Computed values

monoclinic HfO₂(-111) fluorinated to 18.3 F atoms/nm², surface Hf atom (bonded to 4 F and 4 O; 2.2 Å below the adsorbate-free surface's top heavy atom) beside reacted AlHMe2 (split into CH3Al (on F) and CH4 (with no bond to the surface)), 0.76 nm⁻² coverage by r²SCAN on r²SCAN+rVV10 geometries (remark: the surface is metastable, as it has a lower form; other products may be lower; less sure, as electrons probably drifted into a level that the hole pulls down) -> Bader charge of Hf (with the core hole, counting its charge) 2.91 e